DFT results

We ran hybrid DFT (HSE06) on CsNa$_2$AuO$_2$ in Pnnm, no. 58 and found that its theoretical least direct gap is 3.19 eV, its theoretical band gap with spin-orbit coupling is 2.99 eV and its theoretical least direct gap with spin-orbit coupling is 2.99 eV.

When C$_6$H$_9$AsO$_6$ (arsenic triacetate) in R3c, no. 161 is calculated with hybrid DFT (HSE06), the theoretical least direct gap is 6.40 eV and the theoretical band gap with spin-orbit coupling is 6.29 eV.

We ran r2SCAN+U on ZnCrSi$_4$O$_{10}$ in P4/ncc, no. 130 and found that its theoretical least direct gap is 3.34 eV.

We ran hybrid DFT (HSE06) on VAt$_2$ in P-3m1, no. 164 and found that its theoretical least direct gap is 3.47 eV and its theoretical band gap with spin-orbit coupling is 3.10 eV.